- monoclinic C₄H₆O in C2/c, No. 15: SCAN+rVV10 heat of formation -0.22 eV per atom
- tetragonal LuSb₂O₄Cl in P4/mmm, No. 123: MACE-MPA-0 (machine-learned potential) heat of formation -2.22 eV per atom
- orthorhombic LaRu₂CP in Cmcm, No. 63: PBEsol heat of formation -0.67 eV per atom
- Sn2TiS4Se2 in P3m1: r2SCAN+D3(BJ) heat of formation -0.82 eV per atom
- ZrPd2In in P4/mmm: PBEsol heat of formation -0.62 eV per atom
- monoclinic GaAlBSb₃ in Cm, No. 8: LDA heat of formation 0.12 eV per atom
- orthorhombic LiAlSn₂O₆ in Pmm2, No. 25: r2SCAN heat of formation -1.97 eV per atom
- monoclinic Zn₂Al₃GaTe₈ in C2, No. 5: r2SCAN heat of formation -0.55 eV per atom
- tetragonal Sc₅Pt₄Sn in P4/mmm, No. 123: r2SCAN+rVV10 (remark: doubtful: it includes the strain energy of another functional's geometry) heat of formation -1.17 eV per atom
- orthorhombic NiCuAl₂ in Cmme, No. 67: PBEsol heat of formation -0.38 eV per atom
- tetragonal WMo₅Al₂ in P4̄m2, No. 115: r2SCAN+D3(BJ) (remark: doubtful: it includes the strain energy of another functional's geometry) heat of formation -0.23 eV per atom
- rhombohedral Mn₂CrSiS₆ in R3, No. 146: r2SCAN heat of formation -0.81 eV per atom